Simulation summary

With PET-MAD-S 1.6 (machine-learned potential), we obtain for RaAg2SiSe4 (I222) (remark: doubtful: it relaxed to a cell whose proportions differ from the given one's by over 8%; without LO-TO splitting) a highest-frequency Γ mode without LO–TO splitting of 389 cm^-1. Calculations on Mn3CdO4 (Pmmm) with MACE-MPA-0 (machine-learned potential) (remark: not the ground state) yield a Hill-averaged shear modulus G$_H$ of 59.73 GPa, an isotropic Young's modulus in the Voigt–Reuss–Hill (VRH) scheme of 159.6 GPa, a VRH Poisson's ratio of 0.336, a polycrystalline longitudinal sound velocity of 6.439 km s⁻¹, a transverse elastic wave velocity in the polycrystal of 3.202 km s⁻¹ and a Debye temperature from elastic constants of 465.2 K. Calculations on L12 Ni$_3$Sn with r2SCAN yield a bulk elastic modulus of 186 GPa. Calculations on Cd4Hg6TeS3Se6 (Pm) with Stillinger-Weber (force field) yield an average volume per atom of 28 Å^3/atom. With PBEsol, we obtain for HfTi$_2$Cu (P4/mmm) a crystal density of 8.526 g/cm^3, an average nearest-neighbor distance of 2.738 angstrom, a unit cell dimension a of 2.985 angstrom, a unit-cell parameter c of 7.385 angstrom and a ⟨d⟩ from the Ti site to its 13 NNs of 2.898 angstrom. With PET-OMat-S (machine-learned potential), we obtain for CuGe$_4$Se$_3$Te$_2$ (I4mm) (pressure: 4 GPa) an average volume per atom of 22 Å^3/atom. With r2SCAN, we obtain for PtMnO$_2$ (R$\bar{3}$m) a magnetization M of 1.0 μB/atom. With HSE06, we obtain for Cd$_3$SSe$_2$ (P3m1) a theoretical electronic band gap of 1.6 eV. With HISS, we obtain for CBr$_4$N$_2$S$_3$ (Pna2$_1$) a theoretical electronic band gap of 2.6 eV. With TASK, we obtain for HfCuF6 (R-3m) (on the lattice of HfAgF6) a DOS within ~0.2 eV of E$_F$ of 0.535 states/eV per atom, a spin polarization around the Fermi energy of -100 % and a highest spin moment of any atom of 0.811 Bohr magnetons. With HSE06+D3, we obtain for TaNbI$_6$Br$_2$ (C2) (ε_[010] = -0.75%, uniaxial) a theoretical minimum direct band gap of 0.898 eV, an elastic strain energy of 0.447 meV/atom and a uniaxial stress (tension positive) of -0.511 GPa. With BEEF-vdW, we obtain for InCr$_4$NiSe$_8$ (F$\bar{4}$3m) (ε_[001] = +0.75%, uniaxial) (remark: doubtful) a DOS within ~0.4 eV of E$_F$ of 0.396 states/eV per atom, a spin polarization around the Fermi energy of 78.81 % and a highest spin moment of any atom of 3.027 Bohr magnetons. With Stillinger-Weber (force field), we obtain for Cd$_5$Zn$_2$STe$_6$ (Cm) a Hill-averaged shear modulus G$_H$ of 22.44 GPa, an isotropic Young's modulus in the Voigt–Reuss–Hill (VRH) scheme of 58.48 GPa, a VRH Poisson's ratio of 0.303, a polycrystalline longitudinal sound velocity of 3.724 km s⁻¹, a transverse elastic wave velocity in the polycrystal of 1.979 km s⁻¹ and a Debye temperature from elastic constants of 209.9 K. With HSEsol, we obtain for ZnPdAg$_3$ (Cm) a DOS within ~0.4 eV of E$_F$ of 0.253 states/eV per atom. Calculations on HgN$_3$ (P2$_1$/c) (pressure: 0.5 GPa) with r2SCAN+D3(BJ) yield an average volume per atom of 16 Å^3/atom. Calculations on Y$_3$ZrRh$_4$ (P4/mmm) (-1% (001) biaxial strain) with r2SCAN yield an average volume per atom of 19 Å^3/atom. Calculations on stibivanite (Sb$_2$VO$_5$) (C2/c) (in the ferromagnetic phase) with vdW-DF yield a highest spin moment of any atom of 1.009 Bohr magnetons. With rev-vdW-DF2, we obtain for ZrSnSe$_2$Te$_2$ (P$\bar{3}$m1) a theoretical electronic band gap of 0.0 eV. Calculations on HgZn$_3$S$_4$ (P$\bar{4}$3m) (P$\bar{4}$2m site ordering) with PET-OMAD-S (machine-learned potential) yield an average volume per atom of 21 Å^3/atom. Calculations on MgTiCdGa (Pmmm) (-1% (010) biaxial strain) with PBEsol yield a R(589 nm) of 48.26 %, a refractive index at 589 nm of 3.201, an imaginary part of the refractive index at 589 nm of 2.664, a refractive index at 193 nm of 0.611 and an imaginary part of the refractive index at 193 nm of 2.461. With PBEsol, we obtain for Ca$_2$Ti$_2$O$_5$ (P4/mmm) a formation energy from the elements of -3.0 eV/atom. With PBEsol, we obtain for HgB$_2$GeO$_6$ (R$\bar{3}$) (-2.25% biaxial strain parallel to (11$\bar{2}$0), zero out-of-plane strain) (remark: doubtful) a direction-averaged hole mass m$_h$ (harmonic mean) of 1.723 mₑ. With PBEsol, we obtain for Zr$_2$CoNiSi$_2$ (C2/m) (ε_[100] = -1.5%, uniaxial) a DOS within ~0.2 eV of E$_F$ of 0.550 states/eV per atom, an elastic strain energy of 2.920 meV/atom and a uniaxial stress (tension positive) of -4.470 GPa. Calculations on InMnGaCl$_6$ (P312) (in the ferromagnetic phase) with AM05 (remark: doubtful: it includes the strain energy of another functional's geometry) yield a formation energy from the elements of -0.9 eV/atom.